1. SnGeTi2O8 in P3, at 6 GPa: DFT-PBEsol directionally averaged hole effective mass (harmonic mean) 2.805 m₀
2. CdCa3Rb4Cl12 in Im-3m, no. 229: DFT (LDA) (remark: doubtful) directionally averaged hole effective mass (harmonic mean) 1.468 m₀
3. Zn2HfSnO6 in P21/c, +1.5% biaxial strain in the (010) plane: DFT-PBEsol directionally averaged hole effective mass (harmonic mean) 1.363 m₀, ΔE vs. the undeformed cell 4.652 meV atom⁻¹, mean in-plane normal stress in the tension-positive convention 4.628 GPa
4. AlGaAsSb in R3m, no. 160, lattice parameters set to GaAlPSb values: DFT-PBEsol directionally averaged hole effective mass (harmonic mean) 0.140 m₀
5. AlYO3 in R32, no. 155, uniaxially strained by -1% along [0001]: DFT-PBEsol (remark: doubtful) directionally averaged hole effective mass (harmonic mean) 1.686 m₀
6. NbOBrI, sheet, +1.5% biaxial strain in its plane: DFT-PBEsol (remark: doubtful) directionally averaged hole effective mass (harmonic mean) 2.303 m₀
7. BN, sheet: DFT-PBEsol directionally averaged hole effective mass (harmonic mean) 0.631 m₀
8. macedonite (TiPbO3), uniaxially strained by +1.6% along [110]: optB88-vdW directionally averaged hole effective mass (harmonic mean) 0.477 m₀
9. HfZr2SnO8 in C222: DFT (LDA) (remark: doubtful) directionally averaged hole effective mass (harmonic mean) 2.899 m₀
10. cubic CsGeCl3 in Pm-3m: DFT-r2SCAN directionally averaged hole effective mass (harmonic mean) 0.090 m₀
11. monoclinic wolframite NbScO4, +1% isotropic strain within the (001) plane: DFT-r2SCAN directionally averaged hole effective mass (harmonic mean) 2.550 m₀, ΔE vs. the undeformed cell 1.917 meV atom⁻¹, mean in-plane normal stress in the tension-positive convention 2.913 GPa
12. W2Mo2S7Se in Cm: GFN1-xTB (tight binding) directionally averaged hole effective mass (harmonic mean) 0.991 m₀
13. LaLiCs2Cl6 in P4/mmm, no. 123: DFT-PBEsol (remark: doubtful) directionally averaged hole effective mass (harmonic mean) 4.049 m₀
14. SnGeS3Se in P1, no. 1, +3% isotropic strain within the (001) plane: DFT (LDA) (remark: doubtful) directionally averaged hole effective mass (harmonic mean) 0.707 m₀
15. ScIn2BN4 in P3m1: DFT-PBEsol directionally averaged hole effective mass (harmonic mean) 0.671 m₀
16. ZrSiC2 in R3m, at 5 GPa: LAK directionally averaged hole effective mass (harmonic mean) 0.792 m₀
17. Hf3LaBaLiO9 in P3m1, no. 156: DFT-PBE directionally averaged hole effective mass (harmonic mean) 1.570 m₀
18. Ga6ZnSiN8 in P-42m, no. 111, [110]–[001] shear strain: +2.4%: AM05 (remark: doubtful) directionally averaged hole effective mass (harmonic mean) 0.503 m₀
19. Sc4In3GaN8 in Pm: DFT (LDA) directionally averaged hole effective mass (harmonic mean) 0.520 m₀
20. orthorhombic tridymite (SiO2) in C222_1, no. 20, uniaxially strained by -1.5% along [010]: DFT-PBEsol (remark: doubtful) directionally averaged hole effective mass (harmonic mean) 2.232 m₀
21. BiPSeTe2, sheet: revPBE directionally averaged hole effective mass (harmonic mean) 0.323 m₀
22. AlGa2BN4 in P3m1, no. 156: rev-vdW-DF2 directionally averaged hole effective mass (harmonic mean) 0.834 m₀
23. B6P5N in Cm, no. 8, [100]–[010] shear strain: +3%: DFT-r2SCAN directionally averaged hole effective mass (harmonic mean) 0.303 m₀, ΔE vs. the undeformed cell 5.816 meV atom⁻¹, τ_shear 5.864 GPa
24. Li8SeS3 in Pm-3m, no. 221: revPBE directionally averaged hole effective mass (harmonic mean) 0.704 m₀
25. Sn3HfO8 in I-42m, no. 121, 7.5 GPa: optB88-vdW directionally averaged hole effective mass (harmonic mean) 1.603 m₀
26. olivine Mg2SiO4, 7.5 GPa: DFT-r2SCAN directionally averaged hole effective mass (harmonic mean) 2.049 m₀
27. W2SSe3 in P3m1, no. 156: DFT-r2SCAN directionally averaged hole effective mass (harmonic mean) 0.735 m₀
28. GaInO3 in Cm, no. 8: PBE+D3 (remark: doubtful) directionally averaged hole effective mass (harmonic mean) 2.392 m₀
29. Cd3SSe2 in R3, no. 146, ε_biax = +3% in the (0001) plane, all other strains zero: PBE+D3(BJ) directionally averaged hole effective mass (harmonic mean) 0.194 m₀
30. GeSiN2O in Cm, -1.5% uniaxial strain along [100]: DFT-PBE (remark: doubtful) directionally averaged hole effective mass (harmonic mean) 3.073 m₀
31. cubic SnSrO3: DFT-PBE (remark: doubtful) directionally averaged hole effective mass (harmonic mean) 1.042 m₀
32. CuLaSTe in P2_1/c, no. 14: PBE+D3 directionally averaged hole effective mass (harmonic mean) 0.324 m₀